Compound; Symmetry; Functional; Volume [Å³ per atom]
Sr3SnCl8; I4/mmm; r²SCAN; 28.2
Ba₂TiVS₆; P-3m1; r²SCAN; 22.6
NaZr₄Te₂Se₆; C2/m; r²SCAN; 29.2
Ti₃NbGe₂C₂; P3m1; r²SCAN; 13.5